Relaxed structures from a DFT study of C on P's site at the Ga core of the 30° Shockley partial in GaP (F-43m)

They can include metastable forms and reference structures, such as a clean host or a free molecule. Learned potentials proposed many of the starting structures, and made any amorphous part.

The defect in the dipole's cell (CGa288P287, net moment 1 μB), relaxed in r2SCAN:
576
Lattice="20.6184 -18.908 0.9328 19.5518 18.908 -0.8187 0 0 15.4207" pbc="T T T"
P 12.015 9.045 -0.343
P 16.538 5.897 -0.174
Ga 25.489 6.668 -0.164
P 18.743 9.033 -0.157
P 25.421 9.022 -0.194
Ga 14.261 9.824 -0.224
Ga 27.645 9.784 -0.246
P 14.285 12.192 -0.201
P 21.077 2.744 -0.061
Ga 16.6 3.54 -0.108
Ga 23.295 3.534 -0.083
P 23.255 5.89 -0.131
Ga 18.772 6.674 -0.142
Ga 20.974 9.812 -0.15
P 20.971 12.173 -0.119
Ga 16.53 12.97 -0.129
Ga 23.195 12.952 -0.145
P 23.213 15.314 -0.075
P 16.59 15.333 -0.048
Ga 18.834 16.132 -0.021
P 12.472 -0.445 0.142
Ga 14.627 0.395 0.055
Ga 21.186 0.387 0.053
Ga 25.832 -2.745 0.236
Ga 12.492 -2.814 0.28
P 28.166 -6.67 0.391
P 30.42 -3.446 0.393
Ga 10.316 -6.068 0.454
Ga 30.405 -5.839 0.484
P 10.346 -3.751 0.457
P 8.078 -6.77 0.58
Ga 5.866 -2.798 0.686
Ga 32.685 -2.71 0.814
P 5.906 -0.418 0.822
Ga 3.758 0.42 0.926
P 39.638 -0.407 1.057
Ga 37.437 0.403 1.111
P 32.885 -0.347 1.196
P 4.057 2.77 1.153
Ga 6.327 3.54 1.218
P 6.382 5.903 1.319
Ga 33.174 3.648 1.426
P 33.137 5.979 1.529
Ga 8.637 6.66 1.501
P 9.214 -0.605 1.615
P 10.985 2.696 1.626
Ga 10.893 9.856 1.56
P 30.951 2.98 1.666
Ga 13.214 3.529 1.734
P 13.163 5.892 1.66
Ga 15.403 6.677 1.739
P 15.387 9.041 1.716
P 28.761 9.01 1.66
Ga 24.311 9.803 1.743
P 17.726 2.747 1.843
P 24.412 2.751 1.848
Ga 26.615 3.563 1.796
P 19.891 5.889 1.794
P 26.625 5.914 1.756
Ga 22.12 6.668 1.787
P 22.085 9.028 1.774
Ga 17.625 9.819 1.768
P 17.638 12.182 1.8
P 24.298 12.163 1.765
Ga 19.871 12.966 1.819
P 28.925 -0.375 1.949
Ga 19.951 3.531 1.853
Ga 28.908 6.635 1.881
P 19.918 15.329 1.898
Ga 22.147 16.126 1.881
P 15.651 -0.401 2.036
P 22.332 -0.402 1.982
Ga 11.305 0.371 1.995
Ga 17.862 0.392 1.995
Ga 24.543 0.398 1.95
Ga 30.961 0.702 2.049
P 18.009 -16.138 2.114
Ga 20.233 -15.342 2.085
P 20.235 -3.544 2.111
Ga 15.776 -2.761 2.136
Ga 22.459 -2.758 2.115
P 20.288 -12.981 2.164
Ga 15.812 -12.18 2.239
Ga 22.521 -12.197 2.174
P 15.856 -9.827 2.248
P 22.547 -9.833 2.203
Ga 24.783 -9.051 2.248
Ga 18.076 -9.047 2.205
P 18.063 -6.688 2.189
P 24.78 -6.685 2.223
Ga 20.286 -5.903 2.174
P 13.572 -3.566 2.224
P 26.982 -3.526 2.206
Ga 13.608 -5.928 2.266
Ga 27.016 -5.894 2.293
Ga 9.191 -2.895 2.308
Ga 29.219 -2.716 2.26
P 29.277 -9.866 2.394
Ga 11.408 -9.083 2.388
P 11.403 -6.73 2.401
P 31.531 -6.668 2.445
Ga 6.964 -5.972 2.511
Ga 33.783 -5.911 2.647
P 6.976 -3.616 2.56
Ga 7.213 0.386 2.629
P 33.833 -3.542 2.726
Ga 36.101 -2.775 2.819
P 2.73 -0.411 2.859
Ga 0.533 0.403 2.913
P 36.319 -0.413 3.018
Ga 34.143 0.413 3.095
P 7.498 2.707 3.134
P 34.247 2.783 3.315
Ga 31.778 6.63 3.448
Ga 9.779 3.443 3.479
Ga 29.863 4.01 3.55
P 9.773 5.834 3.46
C 29.86 6.004 3.531
P 12.015 9.043 3.514
Ga 12.013 6.662 3.563
Ga 14.258 9.828 3.632
Ga 27.655 9.825 3.576
P 14.351 2.742 3.704
P 27.77 2.831 3.706
P 16.531 5.89 3.683
P 23.237 5.891 3.713
Ga 18.768 6.671 3.715
Ga 25.463 6.667 3.663
P 18.744 9.033 3.698
P 25.429 9.032 3.654
Ga 20.975 9.814 3.705
P 14.277 12.199 3.655
P 20.982 12.178 3.735
Ga 16.522 12.971 3.729
Ga 23.21 12.964 3.708
P 21.076 2.743 3.79
Ga 16.59 3.53 3.751
Ga 23.289 3.535 3.767
P 16.573 15.334 3.815
P 23.258 15.33 3.778
Ga 18.814 16.13 3.837
P 19.003 -0.405 3.914
P 25.631 -0.382 3.915
Ga 14.475 0.391 3.933
Ga 21.21 0.387 3.896
Ga 27.811 0.461 3.854
P 21.33 -16.138 4.007
Ga 23.569 -15.342 4.02
Ga 19.109 -2.764 4.029
P 12.231 -0.419 4.04
Ga 16.907 -15.336 4.059
P 16.948 -12.976 4.131
P 23.635 -12.981 4.105
Ga 19.171 -12.192 4.098
P 19.194 -9.83 4.128
Ga 21.423 -9.047 4.127
P 21.412 -6.685 4.11
Ga 16.937 -5.921 4.117
Ga 23.644 -5.901 4.135
P 16.896 -3.558 4.058
P 23.597 -3.539 4.065
Ga 12.44 -2.774 4.138
Ga 25.827 -2.739 4.099
Ga 25.879 -12.202 4.17
P 25.912 -9.834 4.189
Ga 14.716 -9.09 4.185
P 14.723 -6.723 4.175
P 28.168 -6.67 4.247
P 12.509 -9.907 4.268
Ga 28.156 -9.05 4.295
Ga 10.261 -5.906 4.315
Ga 30.41 -5.849 4.339
P 10.222 -3.512 4.327
P 30.433 -3.457 4.252
P 8.064 -6.727 4.426
Ga 5.939 -2.798 4.536
P 6.186 -0.427 4.632
Ga 32.71 -2.736 4.652
Ga 3.939 0.393 4.748
P 39.57 -0.408 4.925
Ga 30.952 0.697 4.91
P 32.997 -0.385 5.006
Ga 37.372 0.406 4.989
P 4.088 2.757 4.999
Ga 6.345 3.529 5.059
P 6.391 5.897 5.163
Ga 28.918 6.635 5.209
Ga 33.181 3.638 5.273
P 33.141 5.974 5.289
Ga 8.642 6.66 5.349
P 30.953 2.963 5.379
Ga 10.893 9.857 5.416
P 10.943 2.672 5.506
P 13.151 5.876 5.52
P 28.763 9.009 5.46
Ga 13.194 3.506 5.6
Ga 26.601 3.574 5.607
P 19.892 5.888 5.649
P 26.634 5.922 5.551
Ga 15.396 6.669 5.595
Ga 22.119 6.667 5.639
P 15.383 9.035 5.569
P 22.084 9.026 5.628
Ga 17.623 9.815 5.622
Ga 24.31 9.799 5.586
P 24.293 12.157 5.624
P 17.731 2.747 5.695
P 24.402 2.753 5.7
Ga 19.954 3.531 5.707
P 17.639 12.179 5.651
Ga 19.873 12.966 5.669
P 19.923 15.329 5.742
Ga 22.152 16.132 5.721
P 15.672 -0.406 5.832
P 22.306 -0.404 5.848
P 29.031 -0.342 5.76
Ga 17.877 0.391 5.815
Ga 24.506 0.399 5.825
Ga 20.221 -15.34 5.943
P 17.993 -16.137 5.974
P 20.282 -12.979 6.018
Ga 22.515 -12.191 6.031
P 18.06 -6.688 6.048
Ga 20.283 -5.905 6.031
P 13.576 -3.571 6.044
P 20.23 -3.546 5.971
Ga 15.778 -2.766 5.973
Ga 22.452 -2.76 5.972
Ga 11.176 0.362 6.046
Ga 15.814 -12.179 6.054
P 15.856 -9.826 6.102
P 22.546 -9.829 6.058
Ga 18.076 -9.047 6.059
Ga 24.783 -9.047 6.104
P 24.783 -6.681 6.078
Ga 13.613 -5.932 6.101
Ga 27.022 -5.886 6.148
P 26.994 -3.515 6.059
Ga 29.234 -2.691 6.105
P 29.279 -9.866 6.246
Ga 11.408 -9.085 6.177
P 11.407 -6.734 6.189
P 31.529 -6.668 6.304
Ga 6.958 -5.982 6.377
Ga 9.159 -2.892 6.376
Ga 33.778 -5.902 6.509
P 6.952 -3.632 6.456
P 33.818 -3.531 6.6
P 2.759 -0.403 6.647
Ga 36.083 -2.763 6.683
Ga 0.555 0.404 6.718
Ga 7.082 0.404 6.685
P 36.235 -0.396 6.899
Ga 34.025 0.443 7.022
P 7.46 2.735 7.011
P 9.156 -0.599 7.063
P 34.222 2.796 7.183
Ga 9.755 3.463 7.348
P 9.765 5.847 7.319
P 29.859 5.966 7.309
Ga 32.079 6.715 7.27
Ga 29.885 3.622 7.388
Ga 12.01 6.665 7.419
P 12.015 9.045 7.369
Ga 27.647 9.781 7.399
P 27.704 2.786 7.542
P 16.537 5.897 7.538
Ga 25.488 6.667 7.484
P 25.423 9.022 7.503
Ga 14.26 9.826 7.485
P 14.283 12.196 7.506
P 14.375 2.741 7.558
P 21.075 2.744 7.648
Ga 16.601 3.54 7.603
Ga 23.292 3.535 7.623
P 23.254 5.891 7.558
Ga 18.772 6.674 7.57
P 18.743 9.033 7.554
Ga 20.974 9.812 7.559
P 20.971 12.173 7.591
Ga 16.528 12.972 7.58
Ga 23.195 12.952 7.564
P 23.212 15.314 7.636
P 25.656 -0.393 7.742
Ga 27.855 0.444 7.66
P 16.587 15.335 7.659
Ga 18.831 16.133 7.687
P 18.969 -0.399 7.777
Ga 14.628 0.395 7.765
Ga 21.184 0.387 7.76
P 21.337 -16.139 7.852
Ga 16.893 -15.337 7.918
Ga 23.577 -15.345 7.863
Ga 19.159 -12.195 7.949
P 16.884 -3.544 7.915
P 23.594 -3.544 7.917
Ga 19.101 -2.757 7.885
Ga 25.823 -2.746 7.949
P 12.472 -0.445 7.852
P 16.929 -12.976 7.972
P 23.638 -12.984 7.951
Ga 25.883 -12.212 8.018
P 19.193 -9.834 7.981
P 25.913 -9.841 8.041
Ga 14.736 -9.052 8.038
Ga 21.421 -9.05 7.983
P 14.721 -6.692 8.032
P 21.411 -6.689 7.964
Ga 16.938 -5.905 7.974
Ga 23.642 -5.905 7.989
Ga 12.493 -2.814 7.988
P 12.52 -9.83 8.114
Ga 28.155 -9.053 8.148
P 28.165 -6.673 8.102
P 30.424 -3.452 8.109
Ga 10.317 -6.068 8.158
Ga 30.404 -5.841 8.195
P 10.346 -3.75 8.166
P 8.079 -6.772 8.268
Ga 5.866 -2.798 8.398
Ga 32.692 -2.699 8.531
P 5.905 -0.418 8.533
Ga 3.757 0.42 8.636
P 39.625 -0.404 8.758
Ga 37.419 0.402 8.811
P 32.856 -0.351 8.919
P 4.056 2.77 8.864
Ga 6.326 3.539 8.929
P 6.38 5.903 9.03
Ga 33.157 3.615 9.149
P 33.192 5.958 9.186
Ga 8.636 6.66 9.212
P 9.214 -0.606 9.328
P 10.986 2.695 9.337
P 30.948 2.89 9.316
Ga 28.771 6.721 9.285
P 28.749 9.066 9.334
Ga 10.892 9.857 9.271
Ga 13.215 3.529 9.445
P 13.164 5.892 9.371
P 26.569 5.903 9.43
P 15.387 9.043 9.426
Ga 24.314 9.802 9.441
Ga 26.617 3.545 9.492
P 19.9 5.889 9.502
Ga 15.405 6.679 9.451
Ga 22.131 6.668 9.489
P 22.089 9.026 9.482
Ga 17.626 9.82 9.479
P 17.637 12.183 9.51
P 24.301 12.16 9.472
Ga 19.871 12.967 9.529
P 28.884 -0.391 9.61
P 17.728 2.748 9.554
P 24.409 2.748 9.556
Ga 19.954 3.531 9.565
P 19.916 15.33 9.607
Ga 22.145 16.126 9.591
P 15.654 -0.399 9.746
P 22.323 -0.404 9.692
Ga 11.305 0.37 9.706
Ga 17.866 0.393 9.706
Ga 24.531 0.392 9.661
P 18.001 -16.139 9.821
Ga 20.226 -15.343 9.793
P 20.233 -3.544 9.82
Ga 15.778 -2.759 9.845
Ga 22.455 -2.76 9.825
P 20.281 -12.983 9.867
Ga 15.853 -12.181 9.928
Ga 22.515 -12.2 9.882
P 22.543 -9.837 9.912
Ga 18.081 -9.045 9.913
P 18.064 -6.686 9.898
P 24.774 -6.692 9.933
Ga 20.287 -5.904 9.884
P 13.573 -3.563 9.933
P 26.97 -3.538 9.915
Ga 30.936 0.635 9.947
P 15.862 -9.825 9.953
Ga 24.779 -9.056 9.957
Ga 13.611 -5.924 9.973
Ga 27.01 -5.9 10.003
Ga 9.192 -2.897 10.018
Ga 29.199 -2.711 9.958
P 29.277 -9.866 10.104
Ga 11.423 -9.081 10.074
P 11.405 -6.729 10.108
P 31.531 -6.668 10.156
Ga 6.969 -5.984 10.211
P 6.979 -3.626 10.268
Ga 7.213 0.385 10.341
Ga 33.784 -5.911 10.358
P 33.837 -3.547 10.438
Ga 36.103 -2.775 10.53
P 2.725 -0.411 10.566
Ga 0.526 0.404 10.618
P 36.332 -0.416 10.727
Ga 34.142 0.373 10.816
P 7.497 2.706 10.845
P 34.245 2.759 11.028
Ga 32.091 6.722 11.136
Ga 9.778 3.442 11.189
P 9.773 5.834 11.171
P 29.853 6.023 11.248
P 12.014 9.043 11.225
Ga 29.888 3.703 11.261
Ga 12.013 6.662 11.273
Ga 14.258 9.828 11.343
Ga 27.643 9.818 11.287
P 14.353 2.742 11.415
P 27.73 2.76 11.415
P 16.537 5.891 11.393
P 23.243 5.89 11.423
Ga 18.776 6.671 11.425
Ga 25.463 6.678 11.37
P 18.747 9.033 11.408
P 25.424 9.034 11.364
Ga 20.979 9.813 11.415
P 14.277 12.197 11.367
P 20.984 12.177 11.444
Ga 16.522 12.971 11.44
Ga 23.213 12.961 11.418
P 21.082 2.745 11.503
Ga 16.592 3.531 11.462
Ga 23.298 3.532 11.48
P 16.574 15.333 11.526
P 23.258 15.328 11.487
Ga 18.814 16.13 11.548
P 19.009 -0.401 11.627
P 25.609 -0.405 11.626
Ga 14.477 0.391 11.644
Ga 21.217 0.389 11.612
Ga 27.802 0.382 11.555
P 21.326 -16.138 11.715
Ga 23.566 -15.343 11.73
Ga 19.115 -2.758 11.74
Ga 16.9 -15.342 11.769
P 16.955 -12.98 11.84
P 23.63 -12.982 11.815
Ga 19.176 -12.195 11.808
P 19.194 -9.832 11.838
Ga 21.421 -9.05 11.837
P 21.408 -6.689 11.821
Ga 16.951 -5.907 11.828
Ga 23.639 -5.909 11.846
P 23.586 -3.55 11.775
P 16.902 -3.548 11.769
Ga 12.44 -2.774 11.849
Ga 25.814 -2.755 11.809
P 12.233 -0.419 11.75
Ga 25.875 -12.202 11.88
P 25.911 -9.835 11.899
Ga 14.755 -9.053 11.895
P 14.737 -6.697 11.886
P 12.544 -9.844 11.977
Ga 28.155 -9.048 12.005
P 28.169 -6.669 11.955
Ga 10.264 -5.909 12.025
Ga 30.409 -5.835 12.046
P 10.223 -3.515 12.037
P 30.438 -3.444 11.954
P 8.067 -6.733 12.135
Ga 5.941 -2.806 12.245
P 6.184 -0.433 12.342
Ga 32.729 -2.732 12.371
Ga 31.008 0.632 12.439
Ga 3.937 0.391 12.457
P 39.577 -0.408 12.636
Ga 37.38 0.405 12.699
P 4.087 2.756 12.708
P 33.059 -0.409 12.765
Ga 6.344 3.529 12.769
P 6.39 5.897 12.873
Ga 33.185 3.621 12.978
P 33.201 5.963 13.045
P 30.991 2.874 13.142
Ga 8.64 6.66 13.059
Ga 10.892 9.861 13.125
P 10.943 2.671 13.216
P 13.152 5.876 13.229
Ga 28.771 6.726 13.238
P 28.748 9.07 13.211
Ga 13.194 3.506 13.31
Ga 26.617 3.546 13.335
P 26.568 5.904 13.299
Ga 15.397 6.668 13.304
P 15.384 9.034 13.28
P 22.087 9.025 13.34
Ga 17.625 9.815 13.332
Ga 24.312 9.798 13.307
P 24.295 12.155 13.337
P 17.733 2.749 13.406
P 24.409 2.748 13.416
Ga 19.958 3.531 13.419
P 19.901 5.889 13.362
Ga 22.132 6.666 13.358
P 17.64 12.178 13.362
Ga 19.874 12.965 13.379
Ga 22.153 16.131 13.431
P 15.674 -0.405 13.543
P 29.073 -0.338 13.458
Ga 17.879 0.393 13.527
Ga 24.52 0.392 13.544
P 19.924 15.329 13.453
P 22.314 -0.404 13.566
P 17.994 -16.137 13.683
Ga 20.22 -15.34 13.653
P 20.279 -12.979 13.734
Ga 22.512 -12.191 13.743
Ga 20.287 -5.903 13.743
P 20.232 -3.544 13.683
Ga 15.78 -2.763 13.685
Ga 22.455 -2.761 13.685
Ga 15.861 -12.177 13.786
P 15.865 -9.822 13.816
P 22.545 -9.829 13.769
Ga 18.083 -9.043 13.772
Ga 24.782 -9.048 13.815
P 18.064 -6.684 13.76
P 24.783 -6.683 13.788
Ga 13.616 -5.928 13.815
P 13.576 -3.568 13.755
P 26.994 -3.52 13.766
Ga 29.229 -2.676 13.8
Ga 11.176 0.361 13.755
Ga 11.423 -9.084 13.911
P 11.408 -6.734 13.902
Ga 27.021 -5.887 13.856
P 29.279 -9.865 13.956
P 31.529 -6.664 14.012
Ga 6.962 -5.994 14.096
Ga 9.159 -2.894 14.087
Ga 33.78 -5.908 14.224
P 6.954 -3.64 14.168
P 33.826 -3.541 14.316
Ga 36.089 -2.764 14.397
P 2.761 -0.404 14.358
Ga 0.557 0.404 14.43
Ga 7.081 0.404 14.393
P 36.273 -0.4 14.626
Ga 34.076 0.443 14.72
P 7.46 2.734 14.721
P 9.155 -0.6 14.771
P 34.236 2.798 14.894
P 9.765 5.847 15.028
Ga 32.082 6.717 15.002
Ga 9.755 3.463 15.058
Ga 29.903 3.619 15.097
Ga 12.01 6.665 15.128
P 29.869 5.965 15.17
P 14.374 2.741 15.268
P 27.722 2.786 15.273
Ga 27.902 0.444 15.353
P 18.971 -0.398 15.489
P 25.691 -0.39 15.465
P 21.338 -16.138 15.562
Ga 16.903 -15.333 15.632
Ga 23.578 -15.345 15.573
P 16.885 -3.543 15.627
P 23.601 -3.541 15.629
Ga 19.102 -2.756 15.596
P 16.936 -12.974 15.714
P 23.639 -12.983 15.662
Ga 19.164 -12.193 15.673
Ga 25.884 -12.211 15.729
P 19.195 -9.831 15.696
Ga 21.423 -9.048 15.695
P 14.721 -6.691 15.745
P 21.415 -6.686 15.676
Ga 16.939 -5.905 15.685
Ga 23.646 -5.902 15.7
P 12.521 -9.828 15.841
P 25.914 -9.84 15.752
Ga 14.737 -9.052 15.753
Ga 28.156 -9.051 15.859
